First-principles data

crystal  symmetry  functional  alloy formation enthalpy from the I-42d parent compounds CuAlS2 and CuGaS2 [meV atom⁻¹]
ordered CuAl0.5Ga0.5S2  I-4  PBE+D3(BJ)  1.471